Simulation summary

Q: What does r2SCAN+rVV10 give for the (0 1 1) face of Tl2SnTe3 [Pnma, orthorhombic] (remark: perhaps lowered by a distortion)?
A: The surface energy is 0.33 J/m2.

Task: estimate the r²SCAN result for the (1 0 0) face of Mg2CuZn [Cmcm, orthorhombic] (remark: on (100), C next to Mg, H to Cu and Mg).
Answer: barrier to splitting gaseous CH4 in r2SCAN 1.592 eV, energy of CH4's fragments side by side in r2SCAN 0.66 eV and transition-state energy for splitting CH4 in r2SCAN 1.59 eV